Computed values

Heusler SnCo$_{2}$Ti was studied in WC, where its calculated band gap equals 0.00 eV.
Within HSE06, In$_{4}$TeS (space group Cm, No. 8) (1 + 1 superlattice) is found to have a calculated band gap of 0.00 eV.
Ga$_{2}$BeTe$_{4}$ (space group I$\bar{4}$, No. 82) was studied in DD-PBE0, where its calculated band gap equals 1.43 eV.
Within TASK, K2Au4AsP (space group C2) (3 + 3 superlattice) is found to have a calculated band gap of 1.43 eV.
Within HSE06, Hg$_{2}$Ge$_{2}$SeS (space group P2$_{1}$/m, No. 11) (2 + 2 superlattice) is found to have a calculated band gap of 0.00 eV.
Within SOGGA, Zr2CdC (space group Cmcm) is found to have a calculated band gap of 0.00 eV.
Within LAK, In$_{2}$S (space group R$\bar{3}$m, No. 166) is found to have a calculated band gap of 0.00 eV.
Within GW (G₀W₀@r2SCAN), KBrF (space group I4/mmm, No. 139) is found to have a calculated band gap of 5.29 eV.
Within MS2, TiGeO$_{4}$ (space group I4$_{1}$/amd, No. 141) is found to have a calculated band gap of 3.09 eV.
RbFe$_{2}$Se$_{2}$ (space group I4/mmm, No. 139) was studied in PBEsol+DMFT, where its calculated band gap equals 0.00 eV.
A sheet of CaMgSbI was studied in HSEsol, where its calculated band gap equals 2.07 eV.
3R-TaS$_{2}$ was studied in rev-vdW-DF2, where its calculated band gap equals 0.00 eV.
ZnMg₃SeSTe₂ (space group Pmm2) (1 + 1 superlattice) was studied in r2SCANh, where its calculated band gap equals 2.52 eV.
An ultrathin sheet of ZnSnS$_{2}$ (two layers, parallel, S over a hollow) was studied in r2SCAN+rVV10, where its calculated band gap equals 0.00 eV.
Within HSE06, Au$_{2}$Cs$_{2}$TeSe (space group Amm2, No. 38) (1 + 1 superlattice) is found to have a calculated band gap of 2.53 eV.
Within r2SCAN, CaMnAsH (space group P4/nmm) is found to have a calculated band gap of 0.00 eV.
TiTa (space group P$\bar{6}$m2, No. 187) (1 + 1 superlattice) was studied in vdW-DF3-opt1, where its calculated band gap equals 0.00 eV.
Within HSE06, A15 AuTa$_{3}$ is found to have a calculated band gap of 0.00 eV. In the lab, it shows a band gap of 0 eV (A15, a metal, no gap).
Within MS-PBEl, YLaAs$_{2}$Te$_{2}$ (space group Pmc2$_{1}$, No. 26) (1 + 1 superlattice) is found to have a calculated band gap of 0.00 eV.
MoNi (space group Pmma) was studied in PBEsol, where its calculated band gap equals 0.00 eV.
Within r2SCAN, NbNaO$_{3}$ (space group P4mm, No. 99) is found to have a calculated band gap of 2.16 eV. Experiment gives NbNaO3 (Pbcm) a band gap of 3.4 eV (approximate typical value).
Within PBEsol, Li$_{2}$Eu$_{2}$Te$_{2}$HF (space group P2$_{1}$/m, No. 11) (2 + 2 superlattice) (remark: doubtful: the gap is so narrow that the bands may be crossed or inverted) is found to have a calculated band gap of 0.08 eV.
PtCoHf$_{2}$ (space group P2$_{1}$/m, No. 11) was studied in r2SCAN, where its calculated band gap equals 0.00 eV.
Ta2Pd (space group I4/mcm) was studied in HSE06, where its calculated band gap equals 0.00 eV.
Within PBEsol, Ti$_{6}$TeS (space group Amm2, No. 38) (1 + 1 superlattice) is found to have a calculated band gap of 0.00 eV.
Ag$_{2}$YbLiP$_{2}$ (space group P$\bar{3}$m1, No. 164) was studied in LDA (remark: 4f levels left out), where its calculated band gap equals 0.00 eV.
BiPbSnSbO$_{4}$Cl$_{2}$ (space group Amm2, No. 38) (1 + 1 superlattice) was studied in PBE0@PBE, where its calculated band gap equals 3.63 eV.
CdHgZn4Se2Te4 (space group C222) (2 + 2 superlattice) was studied in r2SCAN, where its calculated band gap equals 0.00 eV.
Within HISS, V$_{3}$Hf (space group P4/nmm, No. 129) is found to have a calculated band gap of 0.00 eV.
Within HISS, NaCl-type KBr is found to have a calculated band gap of 6.13 eV. Experimentally, it has a band gap of 7.5 eV (rock-salt, approximate).
Fe$_{2}$MnSi (space group P4/mmm, No. 123) was studied in PBEsol, where its calculated band gap equals 0.00 eV.
Pd$_{4}$La$_{2}$Sb$_{2}$AsP (space group P$\bar{4}$m2, No. 115) (1 + 1 superlattice) was studied in r2SCAN+SOC, where its calculated band gap equals 0.00 eV.